{"compound": "NiCuAl", "space_group": "I4mm", "method": "PBEsol", "formation energy per atom [eV atom⁻¹]": -0.35}
{"compound": "PdSeS", "space_group": "Pca21", "system": "(100) surface, 11.5 Å film", "method": "PBEsol", "mean nearest-neighbour distance [Å]": 2.272, "height difference between the highest and lowest nuclei in the film [Å]": 10.29, "separation of the closest pair of atoms [Å]": 2.227}
{"compound": "Ti4CdAlC2", "space_group": "P-6m2", "system": "Zn-on-Al substitution (Zn_{Al}), 1/4 substitution", "method": "PBEsol", "density of states within about 0.4 eV of the Fermi energy [states/eV per atom]": 0.584}
{"compound": "SnSSe", "space_group": "C2/m", "method": "PET-MAD-S 1.6+D3(BJ) (machine-learned potential)", "volume per atom [Å3/atom]": 24.6}